Computed values

Compound  Space group  Functional  Stiffness matrix element C44 [GPa]  Poisson's ratio (Hill)  Polycrystalline P-wave velocity [km/s]  Transverse elastic wave velocity in the polycrystal [km/s]  θ_D from the mean sound velocity [K]
tetragonal Rh₃Ni  I4/mmm  PET-OMat-S (machine-learned potential)  157.6  0.280  5.883  3.254  455.3
hexagonal Cu₁₁Al  P6̄2m  SevenNet-0 (machine-learned potential)  37.16  0.366  4.765  2.189  320.6